r2SCAN+U fit to orders, mean field predicts that CrV2SbO8 (C2/m) (transition: Curie) has a MFA Curie temperature from a fit to different magnetic orderings of 171 K.
r²SCAN gives cubic Mg$_{15}$PmSn$_{8}$ (F-43m, no. 216) an atomic volume of 27 Å3/atom.
r²SCAN gives tetragonal H$_{7}$LaMg$_{2}$ (P4$_{1}$2$_{1}$2, no. 92) an E$_{f}$ of -0.3 eV/atom.
HSE gives tetragonal Cs$_{2}$F$_{4}$Sr (I4/mmm, no. 139) an atomic volume of 24 Å3/atom.
PBE, unrelaxed gives monoclinic cobalt(III) fluoride (CoF$_{3}$) (C2/c, no. 15) an avg. AM spin splitting (DFT-PBE) of 0.044 eV, a maximal altermagnetic spin-splitting energy at the GGA-PBE level of 0.21 eV and a largest on-site moment m$_{max}$ in GGA-PBE of 2.78 μ_B.
r²SCAN gives tetragonal Ni$_{9}$Si$_{4}$Th (I4/mcm, no. 140) an E$_{f}$ of -0.6 eV/atom.
r2SCAN+rVV10 predicts that orthorhombic Cl$_{5}$GdRb$_{2}$ (Cmcm, no. 63) has an atomic volume of 31 Å3/atom.
r²SCAN gives orthorhombic Co$_{4}$Ge$_{4}$Mg$_{3}$ (Immm, no. 71) (non-spin-polarized) an E$_{f}$ of -0.1 eV/atom.
r2SCAN+rVV10 gives orthorhombic CsP (P2$_{1}$2$_{1}$2$_{1}$, no. 19) a density of 4.00 g/cm3, an energy above the convex hull of competing phases of 14 meV per atom and an energy of cohesion of 2.74 eV/atom.
r2SCAN+rVV10 predicts that CsKGe2Cl6 (Fm-3m) has a net spin moment of 0.0 Bohr magnetons per atom.
r²SCAN gives orthorhombic CrKMnSe$_{2}$ (Cccm, no. 66) an E$_{f}$ of -1.0 eV/atom.
r²SCAN predicts that orthorhombic GePtS (Pca2$_{1}$, no. 29) has a computed bandgap of 1.0 eV.
r²SCAN predicts that tetragonal Co$_{4}$Mn$_{2}$Sb$_{5}$Sc$_{3}$ (P-4, no. 81) has an atomic volume of 19 Å3/atom.
GGA-PBE gives half-Heusler NiSbSc (F-43m, no. 216) a density of 6.54 g/cm3 and an energy of cohesion of 4.76 eV/atom.
r²SCAN gives monoclinic Eu$_{2}$InO$_{6}$Ta (P2$_{1}$/c, no. 14) (remark: the magnetic order is undecided) a maximum magnetic moment on an individual atom of 6.69 μ_B, a J$_{s}$ of 1.23 T and an energy change from FM to the most stable non-FM ordering of 1 meV per magnetic atom.
r²SCAN gives monoclinic B$_{2}$Be$_{2}$O$_{5}$ (C2/c, no. 15) an atomic volume of 8 Å3/atom.